Calculated properties

Calculations on the gas-phase ion-pair dissociation e⁻ + BH(NH3) → B(NH3)⁺ + H⁻ + e⁻ with r2SCAN-D4//ωB97X-D3(BJ) (remark: not checked against measurements; a ground state's spin is unsure) yield a 0 K thermochemical threshold energy of 9.21 eV.
With r2SCAN-D4//ωB97X-D3(BJ), we obtain for the gas-phase dissociative ionization e⁻ + AlCl2(dmae) → AlCl(dmae) + Cl⁺ + 2 e⁻ (dmae: 2-dimethylaminoethoxo) (remark: not checked against measurements) a 0 K thermochemical threshold energy of 18.34 eV.
Calculations on the gas-phase dissociative ionization e⁻ + C2H3F → CH2=CF + H⁺ + 2 e⁻ (parent molecule: fluoroethylene) with B2GP-PLYP-D3(BJ)//ωB97X-D3(BJ) (remark: this method's mean absolute error is over its lab check's limit) yield a 0 K thermochemical threshold energy of 18.31 eV.
Calculations on the gas-phase dissociative ionization e⁻ + BMe2(NH3) → BMe2 + NH3⁺ + 2 e⁻ with B2GP-PLYP-D3(BJ)//ωB97X-D3(BJ) (remark: not checked against measurements) yield a 0 K thermochemical threshold energy of 10.81 eV.
Calculations on the gas-phase dissociative electron attachment e⁻ + PtS → Pt + S⁻ with ωB97M-V//ωB97X-D3(BJ) (remark: not checked against measurements; unsure, as CCSD(T) disagrees; includes a large, rough spin-orbit shift; a ground state's spin is unsure) yield a 0 K thermochemical threshold energy of 1.57 eV.
With r2SCAN-D4//ωB97X-D3(BJ), we obtain for MoO2⁻ formation through loss of neutral OH in DEA to gaseous MoO2(OH) (remark: not checked against measurements) a 0 K thermochemical threshold energy of 2.89 eV.
With CCSD(T)//ωB97X-D3(BJ), we obtain for the gas-phase negative-ion formation process ZrI + e⁻ → I + Zr⁻ (remark: not checked against measurements; includes a large, rough spin-orbit shift; a ground state's spin is unsure; an atom's spin-orbit lowering may be too small) a 0 K thermochemical threshold energy of 2.71 eV.
Calculations on the negative-ion formation pathway Bi(SH) + e⁻ → SH⁻ + Bi in the gas phase with PBE0-D3(BJ)//ωB97X-D3(BJ) (remark: not checked against measurements) yield a 0 K thermochemical threshold energy of 0.16 eV.
Calculations on the gas-phase dissociative ionization e⁻ + CH2FCN → CH2CN⁺ + F + 2 e⁻ (parent molecule: fluoroacetonitrile) with ωB97M-V//ωB97X-D3(BJ) yield a 0 K thermochemical threshold energy of 14.42 eV.
Calculations on the gas-phase dissociative ionization e⁻ + Ta(NEt2)3 → Ta(NEt2)2 + NEt2⁺ (rearranged) + 2 e⁻ with r2SCAN-D4//ωB97X-D3(BJ) (remark: not checked against measurements) yield a 0 K thermochemical threshold energy of 8.66 eV.
Calculations on the gas-phase dissociative electron attachment e⁻ + nPrCHO → CH3CH2CH2CO + H⁻ (parent molecule: butanal) with PBE0-D3(BJ)//ωB97X-D3(BJ) (remark: not checked against measurements) yield a 0 K thermochemical threshold energy of 3.06 eV.
With ωB97M-V//ωB97X-D3(BJ), we obtain for the dissociative attachment process e + BiH3 → H + BiH2⁻ in the gas phase (remark: not checked against measurements) a 0 K thermochemical threshold energy of 1.18 eV.
With ωB97M-V//ωB97X-D3(BJ), we obtain for the gas-phase ion-pair formation e⁻ + Mo(NMe2) → Mo⁺ + NMe2⁻ + e⁻ (remark: not checked against measurements) a 0 K thermochemical threshold energy of 8.63 eV.
With B2GP-PLYP-D3(BJ)//ωB97X-D3(BJ), we obtain for the gas-phase dissociative ionization e⁻ + C6H5F → Ph + F⁺ + 2 e⁻ (parent molecule: fluorobenzene) (remark: this method's mean absolute error is over its lab check's limit) a 0 K thermochemical threshold energy of 22.78 eV.
Calculations on the gas-phase dissociative electron attachment e⁻ + Mg(vinyl)2 → Mg(vinyl)⁻ + C2H3 with ωB97M-V//ωB97X-D3(BJ) (remark: not checked against measurements) yield a 0 K thermochemical threshold energy of 2.15 eV.
Calculations on the gas-phase ion-pair formation e⁻ + TaCl4(dmae) → TaCl3(dmae)⁺ + Cl⁻ + e⁻ (dmae: 2-dimethylaminoethoxo) with ωB97M-V//ωB97X-D3(BJ) (remark: not checked against measurements) yield a 0 K thermochemical threshold energy of 6.40 eV.
Calculations on the dissociative attachment process e + HfF(OH)3 → F + Hf(OH)3⁻ in the gas phase with B2GP-PLYP-D3(BJ)//ωB97X-D3(BJ) (remark: not checked against measurements) yield a 0 K thermochemical threshold energy of 6.46 eV.
Calculations on the gas-phase ion-pair dissociation e⁻ + MoOBr4 → MoBr4⁺ + O⁻ + e⁻ with B2GP-PLYP-D3(BJ)//ωB97X-D3(BJ) (remark: not checked against measurements) yield a 0 K thermochemical threshold energy of 11.72 eV.
Calculations on the reaction MoF(OH)(g) + e⁻ → Mo(OH)(g) + F⁻(g) with ωB97M-V//ωB97X-D3(BJ) (remark: not checked against measurements) yield a 0 K thermochemical threshold energy of 2.07 eV.
With CCSD(T)//ωB97X-D3(BJ), we obtain for the dissociative attachment process e + H2CN → N + CH2⁻ in the gas phase (parent molecule: methaniminyl radical) (remark: not checked against measurements) a 0 K thermochemical threshold energy of 5.66 eV.
Calculations on the ionizing electron–SnH(SiH3) collision producing SnH + SiH3⁺ + 2e in the gas phase with r2SCAN-D4//ωB97X-D3(BJ) (remark: not checked against measurements) yield a 0 K thermochemical threshold energy of 10.39 eV.
Calculations on the gas-phase dissociative electron attachment e⁻ + Ta(tBu)Cl4 → TaCl4 + tBu⁻ with PBE0-D3(BJ)//ωB97X-D3(BJ) (remark: not checked against measurements) yield a 0 K thermochemical threshold energy of 2.04 eV.
With ωB97M-V//ωB97X-D3(BJ), we obtain for the gas-phase dissociative ionization e⁻ + GaMe2(dmp) → GaMe(dmp) + CH3⁺ + 2 e⁻ (dmp: 3-dimethylaminopropyl) (remark: not checked against measurements) a 0 K thermochemical threshold energy of 13.08 eV.
With r2SCAN-D4//ωB97X-D3(BJ), we obtain for the gas-phase dissociative ionization e⁻ + VCp2 → VCp⁺ + Cp + 2 e⁻ (remark: not checked against measurements) a 0 K thermochemical threshold energy of 10.66 eV.